DFT-r2SCAN predicts that a sheet of ordered AlSe$_{0.5}$S$_{0.5}$ has a frequency of the lowest Γ-point optical mode (negative values denote imaginary frequencies) of 131.4 cm-1. SevenNet-l3i5 (machine-learned potential) gives MnAl$_3$N in P4/mmm, no. 123 (remark: doubtful: it relaxed to a cell whose proportions differ from the given one's by over 8%) a frequency of the lowest Γ-point optical mode (negative values denote imaginary frequencies) of -82.28 cm-1. PET-MAD-S 1.6 (machine-learned potential) gives Mo$_2$Ru$_2$CP$_3$ in P3m1, no. 156 a frequency of the lowest Γ-point optical mode (negative values denote imaginary frequencies) of 96.38 cm-1. DFT-PBEsol gives Ga$_4$P$_2$AsSb in P1, no. 1 (lattice parameters set to In$_4$P$_2$AsSb values) a frequency of the lowest Γ-point optical mode (negative values denote imaginary frequencies) of 61.42 cm-1. Measurements on HgO (Pnma) find a refractive index of 2.5 (montroydite, at 589 nm). PBE+D3(BJ) gives orthorhombic HgO a frequency of the lowest Γ-point optical mode (negative values denote imaginary frequencies) of 35.39 cm-1, an average high-frequency dielectric constant of 6.156 and a static refractive index n(0) averaged over directions of 2.481. SevenNet-l3i5 (machine-learned potential) predicts that HfNb$_3$O$_8$ in I$\bar{4}$2m, no. 121 has a frequency of the lowest Γ-point optical mode (negative values denote imaginary frequencies) of -82.11 cm-1. GFN1-xTB (tight binding) gives Ge$_3$C in P3m1, no. 156 a frequency of the lowest Γ-point optical mode (negative values denote imaginary frequencies) of 42.86 cm-1. DFT-PBE gives ordered W$_{0.5}$Mo$_{0.5}$ in Cmmm, no. 65 (uniaxially strained by +0.8% along [001]) a frequency of the lowest Γ-point optical mode (negative values denote imaginary frequencies) of 135.1 cm-1. PET-OMat-S (machine-learned potential) predicts that Mg$_2$ZrHfS$_6$ in R3, no. 146 has a frequency of the lowest Γ-point optical mode (negative values denote imaginary frequencies) of 75.01 cm-1. MACE-MPA-0 (machine-learned potential) predicts that TiSiO$_4$ in Pmn2$_1$, no. 31 has a frequency of the lowest Γ-point optical mode (negative values denote imaginary frequencies) of 122.6 cm-1. WC predicts that NbP in I4$_1$md, no. 109 (uniaxially strained by -2% along [110]) has a frequency of the lowest Γ-point optical mode (negative values denote imaginary frequencies) of 186.3 cm-1. PET-OMAD-S (machine-learned potential) predicts that hexagonal MoP ((10$\bar{1}$0)-plane biaxial strain: -3%, cell clamped out of plane) has a frequency of the lowest Γ-point optical mode (negative values denote imaginary frequencies) of 444.8 cm-1. DFT-PBE predicts that ordered Hf$_{0.5}$Zr$_{0.5}$O$_2$ in P$\bar{4}$m2, no. 115 has a frequency of the lowest Γ-point optical mode (negative values denote imaginary frequencies) of 72.75 cm-1. DFT-PBE predicts that Cd$_2$InC in Cmcm, no. 63 has a frequency of the lowest Γ-point optical mode (negative values denote imaginary frequencies) of -42.87 cm-1. DFT-PBEsol gives CdZnSSe in P3m1, no. 156 (uniaxially strained by +3.6% along [0001]) a frequency of the lowest Γ-point optical mode (negative values denote imaginary frequencies) of 48.95 cm-1. MACE-MPA-0 (machine-learned potential) predicts that InLiO in P4/mmm, no. 123 has a frequency of the lowest Γ-point optical mode (negative values denote imaginary frequencies) of 84.89 cm-1. PET-OMat-S (machine-learned potential) predicts that Ag$_2$Cu$_3$NiSn$_2$ in Pm, no. 6 has a frequency of the lowest Γ-point optical mode (negative values denote imaginary frequencies) of 65.85 cm-1. MACE-MPA-0 (machine-learned potential) gives Te$_3$MoO$_{12}$ in P4/m, no. 83 a frequency of the lowest Γ-point optical mode (negative values denote imaginary frequencies) of -140.9 cm-1. MACE-MPA-0 (machine-learned potential) predicts that NbWAl$_6$ in Cmmm, no. 65 has a frequency of the lowest Γ-point optical mode (negative values denote imaginary frequencies) of 93.57 cm-1. DFT-r2SCAN gives ordered InAs$_{0.5}$Sb$_{0.5}$ in P3m1, no. 156 (under an applied pressure of 3 GPa) a frequency of the lowest Γ-point optical mode (negative values denote imaginary frequencies) of 30.08 cm-1. SCC-DFTB+LJ (tight binding) predicts that a sheet of C (ε$_{biax}$ = +0.8% in plane) has a frequency of the lowest Γ-point optical mode (negative values denote imaginary frequencies) of 793.4 cm-1. DFT-PBE gives SnCSi in Cm, no. 8 a frequency of the lowest Γ-point optical mode (negative values denote imaginary frequencies) of 59.03 cm-1. PET-OMat-S+D3(BJ) (machine-learned potential) gives Ga$_2$S$_2$Te in I4$_1$md, no. 109 (under an applied pressure of 4 GPa) a frequency of the lowest Γ-point optical mode (negative values denote imaginary frequencies) of 42.76 cm-1. DFT-PBE predicts that SnGe$_4$Si in P3m1, no. 156 has a frequency of the lowest Γ-point optical mode (negative values denote imaginary frequencies) of 46.03 cm-1.